With PBE+D3(BJ), we obtain for TiPtS2Se2 (P2/m, #10) a calculated density of 6.510 g cm⁻³, an average nearest-neighbor distance of 2.457 angstrom, a lattice parameter a of 5.682 angstrom, a b-axis length of 3.546 angstrom, a lattice parameter c of 5.903 angstrom and a lattice angle β of the conventional cell of 94.18 °.